DFT results

revPBE+D3(BJ) predicts that AgRb5Se3 in P-62m has a calculated bandgap energy of 1.04 eV.

r²SCAN+D4 predicts that a 2D form of Sb2Se2Te has a CBM effective mass of 0.12 m_e.